DFT results

Compound & Space group & Case & Theory & Work function Φ [eV] \\
\hline
Ru2CoAg(11-20) & P3m1 & 8.1 Å film & AM05 & 4.06 \\
Ag3Zn3Ga2(010) & C2/m & 8.5 Å film & HSE06 hybrid DFT & 4.13 \\
Sn4Bi2P(10-11) & R-3m & 7.4 Å film & r2SCAN meta-GGA & 4.18 \\
TiMoC & R3m & (11-20) surface, 7.5 Å film & HISS & 3.36 \\